Simulation summary

Task: estimate the r²SCAN result for cubic Ge6Ir7Sc4 [Im-3m, No. 229].
Answer: mean coefficient of linear thermal expansion at 1000 K 9.0 ×10⁻⁶ K⁻¹ and mean coefficient of linear thermal expansion at 1300 K 9.0 ×10⁻⁶ K⁻¹

Q: What does r²SCAN give for monoclinic Ba3Cu2O10PtY2 [C2/m, No. 12]?
A: The mean coefficient of linear thermal expansion at 1000 K is 12.1 ×10⁻⁶ K⁻¹.

Q: What does r²SCAN give for ZrGeSb [P4/nmm]?
A: The mean coefficient of linear thermal expansion at 100 K is 7.6 ×10⁻⁶ K⁻¹, the mean coefficient of linear thermal expansion at 200 K is 10.2 ×10⁻⁶ K⁻¹, the mean coefficient of linear thermal expansion at 300 K is 10.8 ×10⁻⁶ K⁻¹, the mean coefficient of linear thermal expansion at 400 K is 11.1 ×10⁻⁶ K⁻¹, the mean coefficient of linear thermal expansion at 500 K is 11.2 ×10⁻⁶ K⁻¹ and the mean coefficient of linear thermal expansion at 700 K is 11.3 ×10⁻⁶ K⁻¹.

Q: What does r2SCAN+rVV10 give for tetragonal As2Cd [I4_122, No. 98]?
A: The mean coefficient of linear thermal expansion at 100 K is 5.4 ×10⁻⁶ K⁻¹, the mean coefficient of linear thermal expansion at 200 K is 7.6 ×10⁻⁶ K⁻¹, the mean coefficient of linear thermal expansion at 300 K is 8.2 ×10⁻⁶ K⁻¹, the mean coefficient of linear thermal expansion at 400 K is 8.4 ×10⁻⁶ K⁻¹, the mean coefficient of linear thermal expansion at 500 K is 8.5 ×10⁻⁶ K⁻¹ and the mean coefficient of linear thermal expansion at 700 K is 8.6 ×10⁻⁶ K⁻¹.

Task: estimate the r²SCAN result for tetragonal Cu2HgS4Si [I-42m, No. 121].
Answer: mean coefficient of linear thermal expansion at 1000 K 11.4 ×10⁻⁶ K⁻¹ and mean coefficient of linear thermal expansion at 1300 K 11.5 ×10⁻⁶ K⁻¹

Task: estimate the r2SCAN+rVV10 result for cubic AlIn3Sb4 [P-43m, No. 215].
Answer: mean coefficient of linear thermal expansion at 100 K 2.4 ×10⁻⁶ K⁻¹, mean coefficient of linear thermal expansion at 200 K 4.5 ×10⁻⁶ K⁻¹, mean coefficient of linear thermal expansion at 300 K 5.1 ×10⁻⁶ K⁻¹, mean coefficient of linear thermal expansion at 400 K 5.3 ×10⁻⁶ K⁻¹, mean coefficient of linear thermal expansion at 500 K 5.5 ×10⁻⁶ K⁻¹ and mean coefficient of linear thermal expansion at 700 K 5.5 ×10⁻⁶ K⁻¹

Task: estimate the r²SCAN result for orthorhombic CoGe2Y [Cmcm, No. 63].
Answer: mean coefficient of linear thermal expansion at 1000 K 11.3 ×10⁻⁶ K⁻¹

Task: estimate the r2SCAN+rVV10 result for trigonal Bi4In2S9 [P-3c1, No. 165].
Answer: mean coefficient of linear thermal expansion at 1000 K 10.6 ×10⁻⁶ K⁻¹ and mean coefficient of linear thermal expansion at 1300 K 10.7 ×10⁻⁶ K⁻¹

Q: What does r²SCAN give for CsCl-type RuSi [Pm-3m, No. 221]?
A: The mean coefficient of linear thermal expansion at 1000 K is 9.4 ×10⁻⁶ K⁻¹ and the mean coefficient of linear thermal expansion at 1300 K is 9.5 ×10⁻⁶ K⁻¹.

Task: estimate the r²SCAN result for hexagonal MoP [P-6m2, No. 187].
Answer: mean coefficient of linear thermal expansion at 100 K 2.0 ×10⁻⁶ K⁻¹, mean coefficient of linear thermal expansion at 200 K 4.5 ×10⁻⁶ K⁻¹, mean coefficient of linear thermal expansion at 300 K 5.5 ×10⁻⁶ K⁻¹, mean coefficient of linear thermal expansion at 400 K 6.0 ×10⁻⁶ K⁻¹, mean coefficient of linear thermal expansion at 500 K 6.2 ×10⁻⁶ K⁻¹ and mean coefficient of linear thermal expansion at 700 K 6.5 ×10⁻⁶ K⁻¹

Task: estimate the r²SCAN result for tetragonal C2TaTi [P4/mmm, No. 123].
Answer: mean coefficient of linear thermal expansion at 100 K 2.4 ×10⁻⁶ K⁻¹, mean coefficient of linear thermal expansion at 200 K 4.5 ×10⁻⁶ K⁻¹, mean coefficient of linear thermal expansion at 300 K 5.7 ×10⁻⁶ K⁻¹, mean coefficient of linear thermal expansion at 400 K 6.4 ×10⁻⁶ K⁻¹, mean coefficient of linear thermal expansion at 500 K 6.8 ×10⁻⁶ K⁻¹ and mean coefficient of linear thermal expansion at 700 K 7.2 ×10⁻⁶ K⁻¹

Task: estimate the r²SCAN result for MoRu3 [P63/mmc].
Answer: mean coefficient of linear thermal expansion at 100 K 4.2 ×10⁻⁶ K⁻¹, mean coefficient of linear thermal expansion at 200 K 6.3 ×10⁻⁶ K⁻¹, mean coefficient of linear thermal expansion at 300 K 6.9 ×10⁻⁶ K⁻¹, mean coefficient of linear thermal expansion at 400 K 7.1 ×10⁻⁶ K⁻¹, mean coefficient of linear thermal expansion at 500 K 7.2 ×10⁻⁶ K⁻¹ and mean coefficient of linear thermal expansion at 700 K 7.4 ×10⁻⁶ K⁻¹

Task: estimate the r²SCAN result for quaternary Heusler CoFeMnSi.
Answer: mean coefficient of linear thermal expansion at 1000 K 10.4 ×10⁻⁶ K⁻¹ and mean coefficient of linear thermal expansion at 1300 K 10.6 ×10⁻⁶ K⁻¹

Q: What does r²SCAN give for tetragonal AlInP2 [P-4m2, No. 115]?
A: The mean coefficient of linear thermal expansion at 100 K is 0.6 ×10⁻⁶ K⁻¹, the mean coefficient of linear thermal expansion at 200 K is 3.1 ×10⁻⁶ K⁻¹, the mean coefficient of linear thermal expansion at 300 K is 4.3 ×10⁻⁶ K⁻¹, the mean coefficient of linear thermal expansion at 400 K is 4.8 ×10⁻⁶ K⁻¹, the mean coefficient of linear thermal expansion at 500 K is 5.0 ×10⁻⁶ K⁻¹ and the mean coefficient of linear thermal expansion at 700 K is 5.3 ×10⁻⁶ K⁻¹.

Task: estimate the r²SCAN result for tetragonal AgCdCuS4Si [I-4, No. 82].
Answer: mean coefficient of linear thermal expansion at 1000 K 9.2 ×10⁻⁶ K⁻¹ and mean coefficient of linear thermal expansion at 1300 K 9.3 ×10⁻⁶ K⁻¹

Q: What does r²SCAN give for hexagonal La2O3?
A: The mean coefficient of linear thermal expansion at 1000 K is 14.4 ×10⁻⁶ K⁻¹.